hybrid DFT (HSE06) predicts that hexagonal K₆AsBi [No. 187] has a lattice constant a of 6.008 Å, a lattice constant c of 10.64 Å, a density of 2.588 g/cm³, a mean distance to the nearest neighbour of 3.447 Å and a mean distance from K to its 3 nearest neighbours of 3.599 Å. r²SCAN+rVV10 gives a Fe_W center in monoclinic WSnS₄ [No. 8] (site fraction 1/6) a lattice constant a of 12.11 Å, a lattice constant b of 3.360 Å, a lattice constant c of 6.196 Å, a mean distance from the doped site to its 6 nearest neighbours of 2.369 Å and a change in volume per atom of -1.312 %.